First-principles data

PBEsol predicts that zinc-blende beryllium telluride has an energy of formation of -0.35 eV/atom. PBE gives Al₆MoTi(010) (space group C2/m) (film 5.7 angstroms in thickness) a surface energy of 1.83 J/m2. r2SCAN gives a neutral Si vacancy (site 3 of 3) in Pb₃GeSi₃C₅ (space group P3m1) (simulation box of 36 atoms) a calculated gap between filled and empty levels of 0.000 eV. LDA predicts that ordered PbS₀.₅Se₀.₅(11-20) (space group R-3m) (film 4.3 angstroms in thickness) has an ionization energy of 5.09 eV.